Computed values

compound	case	functional	remark	segregation energy from a substitutional site in bulk CuAl2 (negative if bound) (most stable site) [eV]
Sn-for-Cu substitution at the (112)[1-10] symmetric tilt grain boundary in the θ phase CuAl2	one solute atom per 0.83 nm²	RPBE	not checked against measurements	-0.35